First-principles data

cubic Ba2BiTaO6 (Fm-3m) by MACE-MPA-0 (machine-learned potential) -> volume 16.5 Å³/atom
monoclinic silver diphosphide (P21/c), +1.5% shear strain between [001] and [010] by DFT-PBE -> energy relative to the unstrained cell 0.652 meV/atom, shear stress 0.721 GPa